Simulation summary

compound & symmetry & functional & result \\
\hline
ordered V$_3$W$_{0.5}$Mo$_{0.5}$ & Amm2, #38 & r²SCAN & C$_{11}$ 273 GPa; C$_{12}$ 133 GPa; C$_{13}$ 175 GPa; C$_{22}$ 317 GPa; C$_{23}$ 119 GPa; C$_{33}$ 273 GPa \\
Ba2CoTeO6 & C2/m & HSE & computed electronic band gap 3.4 eV \\
Na$_3$TeCl$_7$ & Cm, #8 & r2SCAN with spin–orbit coupling & r2SCAN-calculated gap including spin-orbit effects 2.85 eV \\
Ba2YPoO6 & R-3 & HSE & computed electronic band gap 0.2 eV \\